{"formula": "As1 Mg1 P1 Sn1", "sg": "I2_12_12_1", "case": "Sb-on-Sn substitution (Sb_Sn), in the growth that favours it most", "xc": "r2SCAN+rVV10 with HSE06 band edges", "formation energy with Fermi level at valence band top (charge +1) [eV]": 0.12, "formation energy with Fermi level at valence band top (charge 0) [eV]": 1.44, "formation energy with Fermi level at valence band top (charge -1) [eV]": 3.14}
{"formula": "chalcopyrite CuGaS2", "case": "Ga vacancy defect (Vac_Ga), in the growth that favours it most", "xc": "r2SCAN with HSE06 band edges", "remark": "further charges may be stable", "formation energy with Fermi level at valence band top (charge +1) [eV]": 2.99, "formation energy with Fermi level at valence band top (charge -3) [eV]": 4.79}